Computed values

Within PBE0, trigonal Rb6Te5Se (P31m) (remark: doubtful: it includes the strain energy of another functional's geometry) is found to have a RbSe–RbTe mixing energy (P-62m endmembers as reference) of 2.428 meV per atom.